{"compound": "Ca4PrTb3Al4Te16(10-1)", "space_group": "P-1", "method": "r2SCAN+rVV10", "remark": "4f levels left out", "VBM depth below vacuum [eV]": 5.27}
{"compound": "OsSi22O44(PO4)", "space_group": "C2", "method": "hybrid DFT (HSE06)", "calculated lowest direct bandgap [eV]": 3.42}